First-principles data

r2SCAN on HSE06 geometries run on rutile tin dioxide in No. 136, N on the O site paired with an O vacancy (NO–VO), charge +2, spin 1/2, about C2v symmetry, nucleus: Sn with 4 O at 1.96 to 2.04 Å and 1 N at 2.07 Å, 2.07 Å from the atom with the most spin, mean of 2 alike (remark: the isotropic part lacks core polarization) finished: isotropic component of the tin-119 hyperfine tensor = 450 MHz, anisotropic ¹¹⁹Sn hyperfine coupling constant b (A∥ = a + 2b) = 11.2 MHz